DFT results

Me2AlCl on Ge(111) whose top Ge atoms each carry one H, molecular adsorption, coverage 0.80 nm⁻² | r2SCAN+rVV10 | shortest bond from adsorbate Al to surface H: 1.95 Å | largest change in Al-Cl bond length on adsorption: 0.027 Å | largest change in Al-C bond length on adsorption: 0.010 Å
AlHMe2 adsorbed on Si0.5Ge0.5(100)-(2×1), with one H on each dimer atom, molecular adsorption, coverage 0.82 nm⁻² | r2SCAN+rVV10 (remark: one random arrangement of the alloy) | shortest bond from adsorbate Al to surface H: 2.19 Å | largest change in Al-H bond length on adsorption: 0.020 Å | largest change in Al-C bond length on adsorption: 0.010 Å